First-principles data

crystal & symmetry & case & theory & remark & highest zone-center phonon [cm-1] \\
\hline
Ba₂LuTaO₆ (barium lutetium tantalate) & Fm3̄m, #225 & - & BEEF-vdW & without LO-TO splitting & 792 \\
Ga2SiTe & I-42d & - & DFT (r2SCAN) & without LO-TO splitting & 407 \\
Fe₇Al₂ & P3̄m1, #164 & +3.6% biaxial strain in the (0001) plane & EAM (force field) & without LO-TO splitting & 340 \\
Ba3O2Te & P-3m1 & - & DFT (PBEsol) & without LO-TO splitting & 328 \\
HfZnNiAl & P6₃mc, #186 & - & MACE-MPA-0 (machine-learned potential) & without LO-TO splitting & 330 \\
TiCu₃ & Pmmn, #59 & - & DFT (r2SCAN) & without LO-TO splitting & 276 \\
NbW₃RuC₅ & P3m1, #156 & - & PET-OMat-S (machine-learned potential) & without LO-TO splitting & 735 \\
ordered HfSnSe₀.₅S₀.₅ & P4mm, #99 & - & PET-OMAD-S (machine-learned potential) & without LO-TO splitting & 272 \\
ZrPt₂S₆ & C2/m, #12 & - & rVV10 & without LO-TO splitting & 327 \\
Nb₃W₂Mo₄ & P3̄m1, #164 & - & MACE-MPA-0 (machine-learned potential) & without LO-TO splitting & 253 \\
SrBe2P2 & I4/mmm & - & DFT (PBEsol) & without LO-TO splitting & 579 \\
MgBeSe₂ & I4̄2d, #122 & - & DFT (r2SCAN) & without LO-TO splitting & 499 \\
MnHgSeTe & P3m1, #156 & - & DFT (r2SCAN) & not the ground state; without LO-TO splitting & 216 \\
Zn4SeS2Te & I-4 & +2% biaxial strain in the (100) plane & DFT (PBEsol) & without LO-TO splitting & 298 \\
Pt3Cd & Pm-3m & on the lattice of Pt3Ag & hybrid DFT (HSE06) & doubtful: differences from other cells or methods may come from unequal k-meshes, smearings or other settings; without LO-TO splitting & 204 \\
MoSnS₄ & I4̄, #82 & - & DFT (PBEsol) & without LO-TO splitting & 433 \\
Ti₂Rh & I4/mmm, #139 & -3% uniaxial strain along [001] & hybrid DFT (HSE06) & without LO-TO splitting & 386 \\
MgLa₃Y₂ & P4/mmm, #123 & -0.75% uniaxial strain along [110] & DFT (PBEsol) & without LO-TO splitting & 198 \\
Ca₃Ag₂ & Immm, #71 & - & PET-OMAD-S (machine-learned potential) & without LO-TO splitting & 189 \\
1T-platinum ditelluride & - & +2.25% shear strain between [1-100] and [11-20] & hybrid DFT (HSE06) & without LO-TO splitting & 179 \\
Hf₂SnN & R3̄m, #166 & on the lattice of Ti2SnN & hybrid DFT (HSE06) & without LO-TO splitting & 649 \\
ordered TaW₀.₅Mo₀.₅N₂ & Amm2, #38 & - & PET-OMat-S (machine-learned potential) & without LO-TO splitting & 600 \\
HfPb₂O₆ & P3̄1m, #162 & - & DFT (r2SCAN) & without LO-TO splitting & 670 \\
chalcopyrite copper gallium telluride & I4̄2d, #122 & - & PET-OMat-S (machine-learned potential) & without LO-TO splitting & 195 \\